Calculated properties

FeGe2 (space group P4/mmm), spins alternating (001) planes / r2SCAN meta-GGA / volume per atom 14.9 Å3/atom
In2PbFeCl6 (space group R-3), -2.4% uniaxial strain along [11-20] / MACE-MPA-0 (machine-learned potential) / volume per atom 29.3 Å3/atom
ordered InSb<sub>0.5</sub>As<sub>0.5</sub> (space group P-4m2), uniaxial [110] strain of -1% / GGA-PBEsol / volume per atom 31.3 Å3/atom
SrB<sub>2</sub>PtO<sub>6</sub> (space group R-3), -2.4% (0001) biaxial strain / GGA-PBEsol / orientationally averaged effective hole mass (harmonic average) 2.221 m₀ / elastic strain energy 9.389 meV per atom / avg. in-plane stress (+ = tension) -5.285 GPa
Cs2LiRhF6 (space group Fm-3m), on the lattice of Rb2LiRhF6 / HSE06 hybrid DFT / calculated band-gap energy 4.46 eV
Fe<sub>5</sub>Zn (space group Cmmm) / MACE-MPA-0 (machine-learned potential) / Hill shear modulus 69.70 GPa / polycrystalline Young's modulus (Hill) 184.3 GPa / isotropic Poisson ratio (VRH) 0.322 / polycrystalline longitudinal elastic wave velocity v<sub>l</sub> 5.812 km/s / transverse sound velocity v<sub>t</sub> of the polycrystalline aggregate 2.978 km/s / Debye temperature (elastic) 432.2 K
sulfur trioxide (space group P-42<sub>1</sub>c) / HSE06+D3(BJ) / calculated min. direct gap 7.590 eV / median optical transition energy 13.44 eV
ordered GaCl<sub>0.5</sub>Br<sub>2.5</sub> (space group Pm) / HSE06+D3 / average nearest-neighbor distance at the 3-coordinate Ga site 2.230 Å
Fe3NiSi4 (space group R3), at 7.5 GPa / AM05 / net magnetic moment μ 0.24 μB/atom
Hf<sub>7</sub>Ru (space group I4/mmm) / MACE-MPA-0 (machine-learned potential) (remark: doubtful: it relaxed to a cell whose proportions differ from the given one's by over 8%) / elastic modulus C<sub>44</sub> 31.60 GPa / isotropic Poisson ratio (VRH) 0.391 / polycrystalline longitudinal elastic wave velocity v<sub>l</sub> 3.411 km/s / transverse sound velocity v<sub>t</sub> of the polycrystalline aggregate 1.444 km/s / Debye temperature (elastic) 176.9 K
ordered Sb<sub>1.5</sub>PAs<sub>1.5</sub>Ga (space group Cm) / GGA-PBEsol / crystallographic density D<sub>x</sub> 5.096 g/cm3 / mean NN distance 2.487 Å / unit-cell edge length a 12.36 Å / lattice parameter b 3.890 Å / lattice parameter c 12.33 Å / lattice angle β of the conventional cell 119.5 °
tetrataenite (NiFe), +2.25% shear deformation between [100] and [001] / HSE06 hybrid DFT / net magnetic moment μ 1.80 μB/atom; vs lab value: unstrained Fe0.5Ni0.5 (alloy, Fm-3m): saturation moment per atom 1.56 μB (single crystal, 300 K, disordered, volume magnetization)